formula	symmetry	functional	450 nm reflectance [%]	550 nm reflectance [%]	633 nm reflectance [%]	650 nm reflectance [%]
ErNi2B2	C2/c	r2SCAN	45	52	52	54